r2SCAN meta-GGA gives carborundum (SiC) [P6₃mc, hexagonal] (wurtzite, (10-10)[-12-10] shear, all other stress components relaxed) an elastic strain energy per atom at a shear strain of 1.4% of 1.4 meV/atom, an elastic strain energy per atom at a shear strain of 3.5% of 8.4 meV/atom, an elastic strain energy per atom at a shear strain of 7% of 33.5 meV/atom, an elastic strain energy per atom at a shear strain of 10.5% of 74.5 meV/atom, an elastic strain energy per atom at a shear strain of 14% of 129.8 meV/atom and an elastic strain energy per atom at a shear strain of 17.5% of 198.0 meV/atom.
r2SCAN meta-GGA gives an ordered alloy with Rh on 1 of 16 Mo sites in Mo [Im-3m] (neutral Mo15Rh cell of symmetry Pm-3m, in tension along [100], other stresses relaxed) an E_strain at tensile strain ε = 12.5% of 190.4 meV/atom, an E_strain at tensile strain ε = 13.8% of 218.1 meV/atom and an E_strain at tensile strain ε = 15% of 244.6 meV/atom.
r2SCAN meta-GGA gives ruthenia (RuO₂) [P4₂/mnm, tetragonal] (rutile structure, uniaxial tensile stress along [110]) (remark: run without spin, though a magnetic state lies lower at the highest stress) an E_strain at tensile strain ε = 1% of 1.4 meV/atom and an E_strain at tensile strain ε = 2.5% of 8.8 meV/atom.
r2SCAN meta-GGA predicts that beryllium (Be) [P6₃/mmc, hexagonal] (pure shear stress on the (0001) plane in the [1-100] direction) has an elastic strain energy per atom at a shear strain of 1.4% of 0.8 meV/atom, an elastic strain energy per atom at a shear strain of 3.5% of 5.3 meV/atom, an elastic strain energy per atom at a shear strain of 7% of 20.6 meV/atom, an elastic strain energy per atom at a shear strain of 10.5% of 44.7 meV/atom, an elastic strain energy per atom at a shear strain of 12.2% of 59.2 meV/atom and an elastic strain energy per atom at a shear strain of 14% of 74.5 meV/atom.
r2SCAN meta-GGA predicts that SrF2 [Fm-3m] (fluorite-type structure, in shear on (001) along [100], other stresses relaxed) has an elastic strain energy per atom at a shear strain of 21% of 73.8 meV/atom and an elastic strain energy per atom at a shear strain of 24.5% of 100.4 meV/atom.
r2SCAN meta-GGA gives cadmium(II) telluride (CdTe) [F-43m, cubic] (pure shear stress on the (001) plane in the [110] direction) an elastic strain energy per atom at a shear strain of 1.4% of 0.4 meV/atom, an elastic strain energy per atom at a shear strain of 3.5% of 2.7 meV/atom, an elastic strain energy per atom at a shear strain of 7% of 10.7 meV/atom, an elastic strain energy per atom at a shear strain of 10.5% of 24.0 meV/atom, an elastic strain energy per atom at a shear strain of 14% of 42.2 meV/atom and an elastic strain energy per atom at a shear strain of 17.5% of 65.1 meV/atom.
r2SCAN meta-GGA gives nickel trialuminide (NiAl₃) [Pnma, orthorhombic] (Fe3C-type structure (c < a < b), (010)[100] shear, other stress components relaxed) an elastic strain energy per atom at a shear strain of 21% of 130.1 meV/atom, an elastic strain energy per atom at a shear strain of 22.8% of 148.9 meV/atom and an elastic strain energy per atom at a shear strain of 24.5% of 166.8 meV/atom.
r2SCAN meta-GGA predicts that platinum dialuminide (PtAl₂) [Fm-3m, cubic] (C1 fluorite lattice, compression ∥ [100], all other σ_ij = 0) has an energy increase ΔE over the unstrained state at 0.8% compressive strain of 0.3 meV/atom, an energy increase ΔE over the unstrained state at 2% compressive strain of 2.2 meV/atom, an energy increase ΔE over the unstrained state at 4% compressive strain of 9.4 meV/atom, an energy increase ΔE over the unstrained state at 6% compressive strain of 22.8 meV/atom, an energy increase ΔE over the unstrained state at 8% compressive strain of 43.9 meV/atom and an energy increase ΔE over the unstrained state at 10% compressive strain of 73.9 meV/atom.